Calculated properties

* dissociation of adsorbed AlCl3 into adsorbed AlCl2 and Cl on the Br-covered, Al-terminated Al3Ta(110) surface (7.2 Br nm⁻²), 1.4 nm² cell: harmonic transition-state theory on rev-vdW-DF2 (remark: this method missed its lab check on clean surfaces' barriers; the layer has a lower arrangement that the search missed; the surface itself rearranges; may include a further rebuilding of the surface; any barrier to entering the layer is left out; may be too fast, as any rise to the separated fragments isn't counted) decadic logarithm of the reactive sticking coefficient at 300 °C in the absence of blocking by the layer -3.4
* the reaction Ir(Me-amd)(CO)2* → Ir(CH3NC(CH3)NCH2)(CO)2* + H* on Ir(111) precovered with 11.2 Al per nm², 1.61 nm² cell, Me-amd: N,N'-dimethylacetamidinate: harmonic transition-state theory on r2SCAN+rVV10//rev-vdW-DF2 (remark: the same calculation in rev-vdW-DF2 missed its lab check on clean surfaces' barriers; the barrier may be far too high, as the path may not begin at the reactant's lowest pose; the search may have missed a lower arrangement of the layer; only an estimate, as no saddle converged; may be too fast, as any rise to the separated fragments isn't counted) common logarithm of the reaction probability per molecule striking the surface from the gas at 300 °C 0.0
* reaction Cu(P(CH3)3)(Cp)* → Cu(Cp)* + P(CH3)3* on Al-terminated θ-CuAl2(001) precovered with 2.7 CH3CH(CH2)CH3 per nm², 1.83 nm² cell: harmonic transition-state theory on RPBE//rev-vdW-DF2 (remark: the surface itself rearranges; the layer rearranges into a higher form than its reference, and a lower one may exist; the search may have missed a lower arrangement of the layer; may be too fast, as any rise to the separated fragments isn't counted) decadic logarithm of the reactive sticking coefficient at 300 °C in the absence of blocking by the layer -20.3
* reaction Co(tmeda)Cl2* → CoCl2* + tmeda* on Si-terminated CoSi2(111) precovered with 6.1 I per nm², 1.49 nm² cell, tmeda: tetramethylethylenediamine: harmonic transition-state theory on r2SCAN+rVV10//rev-vdW-DF2 (remark: the same calculation in rev-vdW-DF2 missed its lab check on clean surfaces' barriers; the layer rearranges into a higher form than its reference, and a lower one may exist; the search may have missed a lower arrangement of the layer; getting through the layer probably has a higher barrier; may be too fast, as any rise to the separated fragments isn't counted) decadic logarithm of the reactive sticking coefficient at 300 °C in the absence of blocking by the layer -6.2
* H2O* dissociation to OH* and H* on the Rh(211) surface with 1.7 preadsorbed EtCp ligands per nm², 1.78 nm² cell: harmonic transition-state theory on RPBE//rev-vdW-DF2 (remark: any barrier to entering the layer is left out) decadic logarithm of the reactive sticking coefficient at 300 °C in the absence of blocking by the layer -8.1
* dissociation Si2H6* → SiH3SiH2* + H* on the mixed Ni/Si-terminated NiSi(111) surface precovered with 1.9 dmap per nm², 1.54 nm² cell, dmap: 1-dimethylamino-2-propoxide: harmonic transition-state theory on r2SCAN+rVV10//rev-vdW-DF2 (remark: the same calculation in rev-vdW-DF2 missed its lab check on clean surfaces' barriers; the layer has a lower arrangement that the search missed; the surface itself rearranges) decadic logarithm of the reactive sticking coefficient at 300 °C in the absence of blocking by the layer -0.1
* reaction Ti(N(CH3)2)3(Cp)* → Ti(N(CH3)2)2(Cp)* + N(CH3)2* on Si-terminated C54-TiSi2(111) precovered with 4.4 I per nm², 1.82 nm² cell: harmonic transition-state theory on RPBE//rev-vdW-DF2 (remark: the layer rearranges into a higher form than its reference, and a lower one may exist; may be too fast, as any rise to the separated fragments isn't counted) decadic logarithm of the reactive sticking coefficient at 300 °C in the absence of blocking by the layer -30.6
* Si2Cl6* → SiCl2SiCl3* + Cl* on the Ni-terminated (100) surface of δ-Ni2Si (b < a < c setting) with 1.9 CH2CHCH2/nm² preadsorbed, 1.05 nm² cell: harmonic transition-state theory on r2SCAN+rVV10//rev-vdW-DF2 (remark: the same calculation in rev-vdW-DF2 missed its lab check on clean surfaces' barriers; any barrier to entering the layer is left out; the saddle is mainly another motion than the bond's breaking; may be too fast, as any rise to the separated fragments isn't counted) decadic logarithm of the reactive sticking coefficient at 300 °C in the absence of blocking by the layer 0.0
* elementary step HCOOH* ⟶ COOH* + H* on a Ru(10-15) surface precovered with 2,3-dimethylbutadiene at 1.2 nm⁻², 1.69 nm² cell, dmbd: 2,3-dimethylbutadiene: harmonic transition-state theory on r2SCAN+rVV10//rev-vdW-DF2 (remark: the same calculation in rev-vdW-DF2 missed its lab check on clean surfaces' barriers; any barrier to entering the layer is left out) decadic logarithm of the reactive sticking coefficient at 300 °C in the absence of blocking by the layer 0.0
* dissociation of adsorbed HCOOH into adsorbed COOH and H on CH2CHCH2-precovered Mo(321) (2.7 CH2CHCH2 per nm²), 1.11 nm² cell: harmonic transition-state theory on RPBE//rev-vdW-DF2 (remark: the barrier may be too high, as the path starts above the reactants' lowest state; any barrier to entering the layer is left out) decadic logarithm of the reactive sticking coefficient at 300 °C in the absence of blocking by the layer -4.5
* the reaction SiH3N(CH3)2* → SiH2N(CH3)2* + H* on Si-terminated IrSi(011) (axes b < a < c) precovered with 19.1 Ir per nm², 1.57 nm² cell: harmonic transition-state theory on optB88-vdW//rev-vdW-DF2 (remark: the same calculation in rev-vdW-DF2 missed its lab check on clean surfaces' barriers; the saddle is mainly another motion than the bond's breaking; may be too fast, as any rise to the separated fragments isn't counted) common logarithm of the reaction probability per molecule striking the surface from the gas at 300 °C 0.0
* the reaction WOCl4* → WCl4* + O* on Si-terminated tetragonal WSi2(112) precovered with 18.5 W per nm², 1.24 nm² cell: harmonic transition-state theory on r2SCAN+rVV10//rev-vdW-DF2 (remark: the same calculation in rev-vdW-DF2 missed its lab check on clean surfaces' barriers; the barrier may be far too high, as the path may not begin at the reactant's lowest pose; the saddle has no imaginary mode on a rigid slab; the layer is metastable; may be too fast, as any rise to the separated fragments isn't counted; further bonds break past the saddle) common logarithm of the reaction probability per molecule striking the surface from the gas at 300 °C 0.0
* RuCl2(CO)3* dissociation to RuCl(CO)3* + Cl* over Al-precovered, Al-terminated RuAl(100) (14.9 adatoms/nm²), 1.07 nm² cell: harmonic transition-state theory on optB88-vdW//rev-vdW-DF2 (remark: the same calculation in rev-vdW-DF2 missed its lab check on clean surfaces' barriers; the layer is metastable; a lower path, on which other bonds change too, may exist; may be too fast, as any rise to the separated fragments isn't counted) common logarithm of the reaction probability per molecule striking the surface from the gas at 300 °C 0.0
* reaction AlH(CH3)2* → AlH(CH3)* + CH3* on Al/Co-terminated CoAl(110) precovered with 6.6 CH3 per nm², 0.91 nm² cell: harmonic transition-state theory on RPBE//rev-vdW-DF2 (remark: the saddle has no imaginary mode on a rigid slab; the layer rearranges into a higher form than its reference, and a lower one may exist) decadic logarithm of the reactive sticking coefficient at 300 °C in the absence of blocking by the layer -13.5
* the reaction CO* → C* + O* on Si-terminated NiSi2(111) precovered with 7.8 CO per nm², 1.15 nm² cell: harmonic transition-state theory on RPBE//rev-vdW-DF2 (remark: the layer has a lower arrangement that the search missed; the surface itself rearranges; the layer is metastable) decadic logarithm of the reactive sticking coefficient at 300 °C in the absence of blocking by the layer -19.7
* the reaction Al(N(CH3)2)3* → Al(N(CH3)2)2* + N(CH3)2* on Al/Ni-terminated NiAl(110) precovered with 2.4 Me-amd per nm², 1.64 nm² cell, Me-amd: N,N'-dimethylacetamidinate: harmonic transition-state theory on optB88-vdW//rev-vdW-DF2 (remark: the same calculation in rev-vdW-DF2 missed its lab check on clean surfaces' barriers; the saddle has no imaginary mode on a rigid slab; any barrier to entering the layer is left out; may be too fast, as any rise to the separated fragments isn't counted) decadic logarithm of the reactive sticking coefficient at 300 °C in the absence of blocking by the layer -4.0